Computed values

Within HSE06-D3(BJ)//r2SCAN+rVV10 with a ωB97M-V cluster correction, the etch step (*Si)SiF3 + *Ge-F → *Si + *Ge + SiF4(g) (SiF4 leaving, with a neighbour's F; once the site has reacted with 2 F2; Ge in place of one of the site's Si neighbours) on dimer-reconstructed Si(100)-(2×1) surface with each dimer atom capped by one F (periodic surface cell, 1.18 nm² in area) (remark: r2SCAN+rVV10 missed its lab check on barriers) is found to have an activation barrier of 0.82 eV and a reverse barrier (from the adsorbed products) of 0.96 eV. The reaction HfCl4 → HfCl3* + Cl* (dissociative adsorption) on bare α-quartz SiO2(0001), closed by siloxane bridges (slab model with a 1.44 nm² lateral cell) was studied in RPBE//r2SCAN+rVV10 (remark: r2SCAN+rVV10 missed its lab check on barriers; a lower path may exist; may be largely strain; the saddle may be that of another motion), where its activation barrier (from the adsorbed state) equals 4.36 eV, its transition-state energy (relative to the separated reactants) equals 4.60 eV, its reverse barrier equals 0.60 eV and its overall barrier (largest rise from any state to a later one) equals 4.60 eV.